- BaLa2Mg2In2 (R-3m): r²SCAN Fermi-level density of states 0.40 per eV per atom
- tetragonal SrPd4Au2 (No. 139): r²SCAN Fermi-level density of states 0.32 per eV per atom
- Zr2Ni3Sn2 (R3m): r²SCAN Fermi-level density of states 0.42 per eV per atom
- triclinic Ag3Au2Br8 (No. 2): r²SCAN+rVV10 Fermi-level density of states 0.28 per eV per atom
- tetragonal Sc12IrIn3 (No. 123): r²SCAN Fermi-level density of states 0.78 per eV per atom
- rhombohedral Sr3Ag2Ga7 (No. 166): r²SCAN Fermi-level density of states 0.36 per eV per atom
- orthorhombic BaPtSb2 (No. 63): r²SCAN+rVV10 Fermi-level density of states 0.32 per eV per atom
- orthorhombic Y2ScSe4 (No. 74): r²SCAN+rVV10 Fermi-level density of states 0.28 per eV per atom
- orthorhombic KCaReH9 (No. 62): r²SCAN Fermi-level density of states 0.12 per eV per atom
- orthorhombic Mg5HfPt6 (No. 65): r²SCAN Fermi-level density of states 0.23 per eV per atom
- PtIr2Te6 (C2/m): r²SCAN+rVV10 Fermi-level density of states 0.32 per eV per atom
- monoclinic Y2IrCu2 (No. 12): r²SCAN Fermi-level density of states 0.49 per eV per atom
- tetragonal Mg4AgZn (No. 97): r²SCAN Fermi-level density of states 0.31 per eV per atom
- monoclinic Y3Ir3Si (No. 12): r²SCAN Fermi-level density of states 0.44 per eV per atom
- orthorhombic Ba3Au2Ga2 (No. 71): r²SCAN Fermi-level density of states 0.53 per eV per atom
- trigonal Ba2Mg12In7 (No. 147): r²SCAN Fermi-level density of states 0.46 per eV per atom
- cubic RuIrCuSi (No. 216): r²SCAN Fermi-level density of states 1.06 per eV per atom
- orthorhombic LiCa2Si3 (No. 58): r²SCAN Fermi-level density of states 0.17 per eV per atom
- tetragonal Mg4AuSn3 (No. 123): r²SCAN Fermi-level density of states 0.35 per eV per atom
- Ti3In2Ga (Cmmm): r²SCAN Fermi-level density of states 0.52 per eV per atom
- rhombohedral CaHf3TiSe8 (No. 166): r²SCAN+rVV10 Fermi-level density of states 0.22 per eV per atom
- monoclinic Ba2Ir2InSn3 (No. 8): r²SCAN Fermi-level density of states 0.51 per eV per atom
- CaPt4Al6 (P-6m2): r²SCAN Fermi-level density of states 0.41 per eV per atom
- tetragonal La2NiAu3Al4 (No. 115): r²SCAN Fermi-level density of states 0.57 per eV per atom